Calculated properties

## orthorhombic RhIr in Pmmn, (110) facet, 11.0 Å thick film
r2SCAN+SOC results
calculated VBM–CBM gap: 0.00 eV

## trigonal Sn₂Se₃ in P-3m1
MS0 results
calculated VBM–CBM gap: 0.00 eV

## orthorhombic AlInPAs in P222₁
HSE06 hybrid DFT results
calculated VBM–CBM gap: 1.97 eV

## Ga4Al3InAs4Sb4 in Cm
vdW-DF-C09 results
calculated VBM–CBM gap: 0.00 eV

## cubic Te in Pm-3m, (111) facet, 10.9 Å thick film
HSE06 hybrid DFT results
remark: doubtful: the gap is so narrow that the bands may be crossed or inverted
calculated VBM–CBM gap: 0.13 eV
measured: bulk Te (P3121): band gap 0.34 eV (direct)

## monoclinic WTi₄ in P2₁/m, (001) facet, 20.7 Å thick film
HSE06 hybrid DFT results
calculated VBM–CBM gap: 0.00 eV

## triclinic GaAlCs₂C₄O₁₂ in P-1
HSE06 hybrid DFT results
calculated VBM–CBM gap: 6.12 eV

## tetragonal MnSrGe in P4/nmm, (100) facet, 6.0 Å thick film
HSE12 results
calculated VBM–CBM gap: 0.00 eV

## BeGeN₂, (110)-oriented film, approximately 7 Å thick, indexed in the ordered unit cell, with Mg on the outermost Be sites
HISS+SOC results
calculated VBM–CBM gap: 3.20 eV

## monoclinic Ti₄MgCa₃O₁₂ in Pm
DD-RSH-CAM results
calculated VBM–CBM gap: 5.07 eV

## Ag2CuSnSe4 in I-42m
r2SCAN meta-GGA results
calculated VBM–CBM gap: 0.00 eV

## Nb₂C, (010)-oriented film, slab thickness of about 8 Å
HISS results
calculated VBM–CBM gap: 0.00 eV

## Ca2SnTe3 in P-3m1, (11-20) surface, 8.9 Å film
HISS results
calculated VBM–CBM gap: 2.01 eV

## tetragonal Zn₂Ca₂Sr in I4/mmm, (100) facet, 7.4 Å thick film
HSE06 hybrid DFT results
calculated VBM–CBM gap: 0.00 eV

## monoclinic SnIn₂Br₂I₂ in C2/m, (110) facet, 12.4 Å thick film
r2SCAN meta-GGA results
calculated VBM–CBM gap: 1.97 eV

## CaAg2Ga in R-3m, (11-20) surface, 11.3 Å film
DFT-LDA results
calculated VBM–CBM gap: 0.00 eV